DFT results

At the HSE06 on r2SCAN geometries level, Re-doped β-Ga2O3 (C2/m, 4.17% of Ga sites substituted, 1.6×10²¹ cm⁻³) (periodic neutral impurity centers of C_1h symmetry, 6 O in the first coordination shell, pristine r2SCAN lattice vectors, non-SOC calculation) (remark: not checked against measurements) shows a theoretical average energy of the second-lowest in-gap majority-spin Re d state, referenced to the valence band maximum of 3.30 eV, a theoretical bottom of the second-lowest majority-spin Re d level in the gap (above the valence band edge) of 3.27 eV, a theoretical top of the second-lowest majority-spin Re d level in the gap (above the valence band edge) of 3.33 eV, an occupancy of the next-to-lowest majority-spin Re d level within the gap of 100 % and a share on Re of the second-lowest majority-spin Re d level in the gap of 82 %.